Computed values

harmonic transition-state theory on r2SCAN+rVV10//rev-vdW-DF2 gives CH2C* → CH2* + C* on Si-terminated IrSi(011) (b < a < c setting) (remark: the same calculation in rev-vdW-DF2 missed its lab check on barriers; the barrier may be too low, as DFT didn't follow the whole path) a log10 of the forward rate constant in s⁻¹ (200 °C) of -7.9, a log10 of the forward rate constant in s⁻¹ (300 °C) of -4.2, a log10 of the forward rate constant in s⁻¹ (400 °C) of -1.6 and a log10 of the backward rate constant in s⁻¹ (300 °C, per site at unit coverages) of 2.6. harmonic transition-state theory on rev-vdW-DF2 predicts that *SiH2Cl → *SiHCl + *H on t-WSi2(112) (tetragonal phase, Si-terminated) (remark: this method missed its lab check on barriers) has a log10 of the forward rate constant in s⁻¹ (200 °C) of 7.1, a log10 of the forward rate constant in s⁻¹ (300 °C) of 7.9, a log10 of the forward rate constant in s⁻¹ (400 °C) of 8.5 and a log10 of the backward rate constant in s⁻¹ (300 °C, per site at unit coverages) of 4.9. harmonic transition-state theory on RPBE//rev-vdW-DF2 gives the reaction Ta(NH2)Br* → Ta(HBr)(NH)* on N-terminated ε-TaN(10-11) (remark: only an estimate, as no saddle converged) a log10 of the forward rate constant in s⁻¹ (200 °C) of -13.0, a log10 of the forward rate constant in s⁻¹ (300 °C) of -8.3, a log10 of the forward rate constant in s⁻¹ (400 °C) of -4.9 and a log10 of the backward rate constant in s⁻¹ (300 °C) of 8.8. harmonic transition-state theory on RPBE//rev-vdW-DF2 predicts that the reaction SiCl2N(CH3)2* → SiClN(CH3)2* + Cl* on Si-terminated C54-TiSi2(111) has a log10 of the forward rate constant in s⁻¹ (200 °C) of 5.4, a log10 of the forward rate constant in s⁻¹ (300 °C) of 6.6, a log10 of the forward rate constant in s⁻¹ (400 °C) of 7.5 and a log10 of the backward rate constant in s⁻¹ (300 °C, per site at unit coverages) of 8.7. harmonic transition-state theory on RPBE//rev-vdW-DF2 gives the loss of one Cl from adsorbed cyclopentadienyltitanium trichloride to AlH3* producing CpTiCl2* and AlH3Cl* on Al-terminated γ-TiAl(110) (remark: may include the slab's own magnetism; the path may rise further; only an estimate, as no saddle converged; further bonds break past the saddle) a log10 of the forward rate constant in s⁻¹ (200 °C, per site at unit coverages) of 8.1, a log10 of the forward rate constant in s⁻¹ (300 °C, per site at unit coverages) of 8.8 and a log10 of the forward rate constant in s⁻¹ (400 °C, per site at unit coverages) of 9.3. harmonic transition-state theory on r2SCAN+rVV10//rev-vdW-DF2 gives the decomposition of chemisorbed or physisorbed C2H5 to surface-bound C2H4 and H on Al/Ni-terminated NiAl(110) (remark: the same calculation in rev-vdW-DF2 missed its lab check on barriers) a log10 of the forward rate constant in s⁻¹ (200 °C) of 6.7, a log10 of the forward rate constant in s⁻¹ (300 °C) of 7.7, a log10 of the forward rate constant in s⁻¹ (400 °C) of 8.4 and a log10 of the backward rate constant in s⁻¹ (300 °C, per site at unit coverages) of 5.8. harmonic transition-state theory on optB88-vdW//rev-vdW-DF2 predicts that the elementary step NH2* + * → NH* + H* on Mo(110) (remark: the same calculation in rev-vdW-DF2 missed its lab check on barriers) has a log10 of the forward rate constant in s⁻¹ (200 °C) of 8.5, a log10 of the forward rate constant in s⁻¹ (300 °C) of 9.3, a log10 of the forward rate constant in s⁻¹ (400 °C) of 9.9 and a log10 of the backward rate constant in s⁻¹ (300 °C, per site at unit coverages) of 0.4. harmonic transition-state theory on RPBE//rev-vdW-DF2 predicts that the decomposition step of surface-bound cyclic C(CC)CHCHCCHCH to cyclic C(CC)CCHCCHCH plus adsorbed H on Ru(10-11) has a log10 of the forward rate constant in s⁻¹ (200 °C) of 5.7, a log10 of the forward rate constant in s⁻¹ (300 °C) of 7.0, a log10 of the forward rate constant in s⁻¹ (400 °C) of 8.0 and a log10 of the backward rate constant in s⁻¹ (300 °C, per site at unit coverages) of 7.4. harmonic transition-state theory on optB88-vdW//rev-vdW-DF2 gives the reaction chain-C6* → 2 CCC* on Al/Sc-terminated Al3Sc(111) (chain-C6: a chain of bare carbon atoms) (remark: the same calculation in rev-vdW-DF2 missed its lab check on barriers) a log10 of the forward rate constant in s⁻¹ (200 °C) of -1.0, a log10 of the forward rate constant in s⁻¹ (300 °C) of 1.4, a log10 of the forward rate constant in s⁻¹ (400 °C) of 3.2 and a log10 of the backward rate constant in s⁻¹ (300 °C, per site at unit coverages) of -0.9. harmonic transition-state theory on rev-vdW-DF2 gives the reaction (MeCp)* → cyclo[C(CH2)CHCHCHCH]* + H* on Rh(211) (remark: this method missed its lab check on barriers) a log10 of the forward rate constant in s⁻¹ (200 °C) of 9.5, a log10 of the forward rate constant in s⁻¹ (300 °C) of 10.0, a log10 of the forward rate constant in s⁻¹ (400 °C) of 10.4 and a log10 of the backward rate constant in s⁻¹ (300 °C, per site at unit coverages) of 6.4. harmonic transition-state theory on RPBE//rev-vdW-DF2 predicts that the elementary step *SiHI2 → *SiI2 + *H on the Ni/Si-terminated (010) facet of NiSi in the cell setting with b < a < c (remark: a bond is so stretched that an adsorbate may be little more than its pieces; the barrier may be far too high, as the path may not begin at the reactant's lowest pose) has a log10 of the forward rate constant in s⁻¹ (200 °C) of 11.3, a log10 of the forward rate constant in s⁻¹ (300 °C) of 11.6 and a log10 of the forward rate constant in s⁻¹ (400 °C) of 11.9. harmonic transition-state theory on rev-vdW-DF2 gives the reaction C2H5* → CH3* + CH2* on Si-terminated tetragonal MoSi2(112) (remark: this method missed its lab check on barriers) a log10 of the forward rate constant in s⁻¹ (200 °C) of -13.2, a log10 of the forward rate constant in s⁻¹ (300 °C) of -8.6, a log10 of the forward rate constant in s⁻¹ (400 °C) of -5.4 and a log10 of the backward rate constant in s⁻¹ (300 °C, per site at unit coverages) of -9.1.